Computed values

compound & symmetry & case & functional & result \\
\hline
Bi4S3Se3 & Pmc21 & (010) surface, 11.5 Å film & HSEsol & calculated minimum direct energy gap 2.074 eV \\
intermetallic Mn3Fe2Co & Cmm2 & - & MACE-MPA-0 (machine-learned potential) & V/N 11.0 A^3/atom \\